## a-InGaZnO4 cooled at a rate of 270 × 10¹² K/s, nearest metal to an H on metal at an O vacancy holding two H (charge 0)
HSE06 on r2SCAN geometries results
remark: such values missed their lab check; a learned potential made the glass; some sites include a lasting rearrangement of the glass
size of the quadrupole coupling C_Q of ⁷¹Ga (highest of 8 sites where that is Ga): 41.8 MHz
scatter (1σ) of the size of the quadrupole coupling C_Q of ⁷¹Ga (over 8 sites where that is Ga): 11.8 MHz

## amorphous Ga2O3, nearest metal to an H on metal at an O vacancy holding two H (charge +2)
HSE06 on r2SCAN geometries results
remark: such values missed their lab check; a learned potential made the glass
size of the quadrupole coupling C_Q of ⁷¹Ga (mean over 4 sites where that is Ga): 17.6 MHz
size of the quadrupole coupling C_Q of ⁷¹Ga (lowest of 4 sites where that is Ga): 11.7 MHz
size of the quadrupole coupling C_Q of ⁷¹Ga (highest of 4 sites where that is Ga): 29.0 MHz
scatter (1σ) of the size of the quadrupole coupling C_Q of ⁷¹Ga (over 4 sites where that is Ga): 7.7 MHz